Calculated properties

- P4mm BaTiO₃(110) with a Pnma LaLuO₃(100) overlayer: r2SCAN+rVV10 work of separation per unit area 2.72 J/m^2, shortest film–substrate distance 1.98 Å, interface dipole Δ -0.49 eV
- interface between CuPd(110) and Hf-terminated SrHfO₃(010) (orthorhombic perovskite type): r2SCAN+rVV10 (remark: this method failed a lab check: a work of adhesion's change between two substrates) interface separation energy 1.43 J/m^2, work of adhesion (lesser of the work of separation and twice the metal surface energy) 1.43 J/m^2, equilibrium contact angle 105 °
- Pt₂Si/GaSb(100) interface: DFT-r2SCAN interfacial energy 0.63 J/m^2
- I4̄2d CaGeN₂(101) with a P6₃/mmc WB₂(0001) overlayer: r2SCAN+rVV10 shortest film–substrate distance 2.03 Å, interface dipole Δ 2.99 eV
- YSi on CdTe(001): DFT-r2SCAN interfacial energy -0.08 J/m^2
- P4/mmm K₂PdCl₄(201) with a Fm3̄m ZrO₂(110) overlayer: r2SCAN+rVV10 work of separation per unit area 0.52 J/m^2, shortest film–substrate distance 2.59 Å, interface dipole Δ 0.86 eV
- interface between Pd(001) and TiO₂(001) (brookite structure): r2SCAN+rVV10 (remark: this method failed a lab check: a work of adhesion's change between two substrates) interface separation energy 1.27 J/m^2, work of adhesion (lesser of the work of separation and twice the metal surface energy) 1.27 J/m^2, equilibrium contact angle 113 °
- interface between NiAl(110) and Ca-terminated CaZrO₃(010) (orthorhombic perovskite type): r2SCAN+rVV10 with HSE06 band edges n-type barrier height 1.58 eV
- F4̄3m GaP(110)/R3̄m Sr₃P₂O₈(0001) interface: r2SCAN+rVV10 with HSE06 band edges VBO (GaP relative to Sr₃P₂O₈) 0.20 eV, CBO (GaP relative to Sr₃P₂O₈) -5.12 eV
- I4̄ ZnAl₂Se₄(100)/Fm3̄m RbBr(100) interface: r2SCAN+rVV10 with HSE06 band edges VBO (ZnAl₂Se₄ relative to RbBr) -0.73 eV, CBO (ZnAl₂Se₄ relative to RbBr) -2.86 eV
- interface between NiAl(110) and V₂C(110) (ζ-Fe2N type): r2SCAN+rVV10 interface separation energy 3.71 J/m^2, work of adhesion (lesser of the work of separation and twice the metal surface energy) 3.71 J/m^2, equilibrium interfacial distance d0 1.66 Å
- P2₁ HfZrO₄(001) [ferroelectric hafnia (100)] with a P2₁/m NbSe₃(001) overlayer: r2SCAN+rVV10 (remark: this method failed a lab check: work of separation) work of separation per unit area 0.44 J/m^2